First-principles data

crystal; symmetry; measured; method; remark; result
Y6RhP2S3; C2/m; -; r2SCAN meta-GGA; -; "CIE 1976 lightness 62; CIELAB a* -3; CIELAB b* 1; colour coordinate C* (CIELAB) 3"
ScSe₃Y; Imm2; -; r2SCAN with spin–orbit coupling; -; "spin-orbit splitting energy Δ0 of the valence band 0.43 eV; valence-band spin splitting 0.00 meV; VB spin-splitting coefficient α 0.19 eV Å; spin splitting of the conduction band 0.00 meV"
TlNiTeO6; P42nm; -; r2SCAN+U; -; "hole effective mass in the ab plane 3.3 mₑ; hole effective mass along the c axis 4.3 mₑ"
CNbPTi; P6̄m2; -; r2SCAN meta-GGA; -; DOS-weighted average of E − EF over occupied P 3p states -3.75 eV
InPt₄Rh₄; I4/mmm; -; r2SCAN meta-GGA; -; inverse volume compressibility 241 GPa
Cu₃HfTi; P4/nmm; -; r2SCAN meta-GGA; -; "average Bader volume of Hf 14.2 Å3; average Bader volume of Ti 13.0 Å3; average Bader volume of Cu 15.2 Å3"
Bi₂Li₃NpSe₆; C2/m; -; r2SCAN shifted to the HSE06 gap; -; "static refractive index n(0) 2.89; electronic contribution to the dielectric constant 8.36; n(589 nm) 3.19; long-wavelength Δn 0.090; birefringence at 589 nm 0.116; photon energy hν at the 1 per micron onset of direct absorption 2.56 eV"
AuPd₆W; P4/mmm; -; r2SCAN meta-GGA; -; "average Bader volume of W 13.6 Å3; average Bader volume of Pd 15.0 Å3; average Bader volume of Au 17.9 Å3"
Ag₇Au₂; P6̄2m; -; r2SCAN meta-GGA; -; mean interband ε″ (800–2500 nm) 27
Ca3ErTi4O12; Pm; -; HSE06 hybrid DFT; 4f moments left out; highest Ti on-site moment magnitude within atom-centered spheres 0.19 Bohr magnetons
NaTiP2O7; P21/c; -; r2SCAN+U; -; net magnetization 0.09 μB per atom
LaMg₇Ni₅; Imm2; -; r2SCAN meta-GGA; -; ΔEf -0.08 eV/atom
Cu₂HfSc₃; P4mm; -; r2SCAN meta-GGA; -; "hyperbolic bandwidth 0.00 eV; mean interband ε″ (800–2500 nm) 36"
MnSeO4; Cmcm; density = 4.175 g/cm³ (α, NiSO4 type, X-ray density); r2SCAN+U; -; "E above hull 60 meV/atom; density ρ 4.14 g cm⁻³"
N₃RuSr; P2/m; -; r2SCAN meta-GGA; -; "hyperbolic bandwidth 0.82 eV; mean interband ε″ (800–2500 nm) 26"
trichlorobiphenyl (C₁₂H₇Cl₃); P1̄; -; r2SCAN+rVV10; -; energy separation ΔE to the next valence band 0.03 eV
Cr2Ni9Sb; P4/mmm; -; r2SCAN meta-GGA; -; ΔEf -0.01 eV/atom
Ba₃I₈In₂; C2/m; -; r2SCAN+rVV10; -; "average Bader volume of Ba 29.6 Å3; average Bader volume of In 33.2 Å3; average Bader volume of I 58.8 Å3"
Ca₃Sn; P6₃/mmc; -; r2SCAN meta-GGA; -; "average Bader volume of Ca 18.3 Å3; average Bader volume of Sn 59.8 Å3"
Fr₂PbTe₂; Ibam; -; r2SCAN+rVV10; -; "average Bader volume of Fr 49.1 Å3; average Bader volume of Pb 30.6 Å3; average Bader volume of Te 60.1 Å3"
Li2CaZrSe4; P2/m; -; r2SCAN meta-GGA; -; energy separation ΔE to the next valence band 0.00 eV
ordered Sr₀.₅Ca₀.₅MnO₃; Cmmm; -; r2SCAN+U; -; "E above hull 50 meV/atom; density ρ 5.19 g cm⁻³"
CaLaN; P3m1; -; r2SCAN+rVV10; -; "number of 5d electrons per lanthanum atom in filled states 1.9; DOS-weighted average of E − EF over occupied La 5d states -2.54 eV; number of 4f electrons per lanthanum atom in filled states 0.2; DOS-weighted average of E − EF over occupied La 4f states -2.67 eV; number of 2p electrons per nitrogen atom in filled states 4.2; DOS-weighted average of E − EF over occupied N 2p states -3.51 eV"
CoNiO₉P₂Zn; Pnma; -; r2SCAN+U; -; net magnetization 0.07 μB per atom
Bi2Rh2O7; Fd-3m; -; r2SCAN meta-GGA; -; net magnetization 0.03 μB per atom
WRh4Pt4; I4/mmm; -; r2SCAN meta-GGA; -; ΔEf -0.21 eV/atom
C₉H₁₃Cl₂NO₂; P2₁; -; r2SCAN+rVV10; -; "number of 2p electrons per carbon atom in filled states 2.7; centre of gravity of the occupied C 2p states with respect to the top of the valence band -4.67 eV; number of 1s electrons per hydrogen atom in filled states 0.7; centre of gravity of the occupied H 1s states with respect to the top of the valence band -4.57 eV; number of 2p electrons per oxygen atom in filled states 4.6; centre of gravity of the occupied O 2p states with respect to the top of the valence band -3.17 eV"
Ba2CmF8; C2/m; -; r2SCAN shifted to the HSE06 gap; -; "calculated onset–gap separation (E_onset − E_gap) 0.47 eV; photon energy hν at the 10 per micron onset of direct absorption 2.70 eV; coefficient of direct absorption for 589 nm light 0.00 per μm; ideal PCE at 0.5 μm absorber thickness (direct transitions only) 13.1 %"
PbSe2O5; P21/c; -; r2SCAN meta-GGA; -; "number of 2p electrons per oxygen atom in filled states 4.8; centre of gravity of the occupied O 2p states with respect to the top of the valence band -2.84 eV"
Al₃C₃Mo₂Nb₄; C2/c; -; r2SCAN meta-GGA; -; "number of 2p electrons per carbon atom in filled states 3.1; DOS-weighted average of E − EF over occupied C 2p states -5.06 eV"
Sc2RhPd; Fm-3m; -; r2SCAN meta-GGA; -; "number of 3d electrons per scandium atom in filled states 1.8; DOS-weighted average of E − EF over occupied Sc 3d states -2.63 eV; number of 4d electrons per rhodium atom in filled states 8.4; DOS-weighted average of E − EF over occupied Rh 4d states -2.81 eV; number of 4d electrons per palladium atom in filled states 9.3; DOS-weighted average of E − EF over occupied Pd 4d states -3.89 eV"
Ba₆IrO₂; C2/c; -; r2SCAN+rVV10; -; "average Bader volume of Ba 49.3 Å3; average Bader volume of Ir 47.4 Å3; average Bader volume of O 20.2 Å3"